Simulation summary

DFT (PBE) run on ordered Mg0.2Zn0.8O (No. 8), Ga_Zn (site 3 of 4), 1/12 substitution finished: length of lattice vector a = 10.87 angstrom, unit-cell parameter b = 3.284 angstrom, c-axis lattice parameter = 8.014 angstrom, mean dopant-site bond length (CN = 4) = 1.907 angstrom, relative change in mean atomic volume = 0.753 %
DFT (PBEsol) run on HfZrSi2O8 (No. 119), B_Si (site 1 of 2), 1/6 substitution finished: length of lattice vector a = 6.575 angstrom, c-axis lattice parameter = 5.905 angstrom, mean dopant-site bond length (CN = 4) = 1.493 angstrom, relative change in mean atomic volume = -1.579 %